Mg₄Zn₃O₇ (magnesium zinc oxide) (R3m) (+0.5% biaxial strain in the (0001) plane) was studied in PBEsol, where its energy relative to the unstrained cell equals 0.449 meV/atom and its mean in-plane stress, positive in tension equals 1.779 GPa.
Ba₂ZnH₆ (barium zinc hydride) (I4/mmm) (on the lattice of Pb2ZnH6) was studied in PBEsol, where its mean distance to the nearest neighbour equals 2.077 Å and its mean distance from the Ba site to its 8 nearest neighbours equals 2.522 Å.
Within PBEsol, Zn₃Bi₂ intermetallic (Pn-3m) (at 1.5 GPa) is found to have a volume of 26.1 Å³ per atom.
Within PBEsol, Ta₃VO₁₀ (tantalum vanadium oxide) (Pm) (+1.6% biaxial strain in the (001) plane, other dimensions held) is found to have a hole mass (harmonic mean over directions) of 2.327 m_e.
ReWS₂Te₂ (P-6m2) was studied in optB88-vdW, where its lowest optical phonon at the zone centre (negative if imaginary) equals 25.57 cm⁻¹.
Within PBEsol, a sheet of ordered W₀.₅Mo₀.₅S₂ (+3.2% uniaxial strain along a shortest lattice vector) is found to have a lattice constant a of 3.245 Å, a lattice constant b of 5.406 Å, a mean distance to the nearest neighbour of 2.385 Å, a height between the outermost atoms of 3.097 Å, a shortest distance from Mo to its first shell of neighbours of 2.389 Å and a longest distance from Mo to its first shell of neighbours of 2.411 Å.
3C-SiC (F-43m) was studied in PET-OMat-S (machine-learned potential), where its energy relative to the R3m structure equals -4.98 meV/atom.
Within PBE, ordered Sn₀.₅Ge₀.₅ (P6₃mc) (-0.8% uniaxial strain along [11-20]) is found to have a lattice constant a of 4.388 Å, a lattice constant c of 7.199 Å, a density of 5.322 g/cm³, a mean distance to the nearest neighbour of 2.680 Å, a shortest distance from Ge to its first shell of neighbours of 2.680 Å and a longest distance from Ge to its first shell of neighbours of 2.699 Å.
Sr₃ZrTi₂O₉ (strontium zirconium titanium oxide) (P-3m1) (+1.5% biaxial strain in the (11-20) plane) was studied in PBEsol, where its computed band gap equals 2.05 eV.
SnSi₁₁ (tin silicide) (C222) (at 6 GPa) was studied in r2SCAN, where its density of states within about 0.4 eV of the Fermi level equals 0.331 states/eV per atom.
AgCuAl₆ intermetallic (P4/mmm) (+0.8% biaxial strain in the (001) plane) was studied in LDA, where its volume equals 15.4 Å³ per atom.
Within PBE, Ta₂CoB₂ (tantalum cobalt boride) (P4/mbm) is found to have a lattice constant a of 5.788 Å and a lattice constant c of 3.357 Å.
Within PBEsol, CoPtPdNi intermetallic (Pm) (+1% biaxial strain in the (001) plane, other dimensions held) is found to have a net moment of 0.83 μB per atom.
Within PBEsol, ordered Cd₀.₅Zn₀.₅Te (I-42d) is found to have a transverse speed of sound in a polycrystal of 1.793 km/s and an elastic Debye temperature of 191.1 K.
Within PBEsol, ordered HgTe₀.₂₅Se₀.₇₅ (P-43m) is found to have a lowest optical phonon at the zone centre (negative if imaginary) of 13.44 cm⁻¹.
Cr₂MnSb₃ (chromium manganese antimonide) (P-3m1) (-1% biaxial strain in the (0001) plane) was studied in SevenNet-l3i5 (machine-learned potential), where its energy relative to the unstrained cell equals 1.312 meV/atom and its mean in-plane stress, positive in tension equals -1.018 GPa.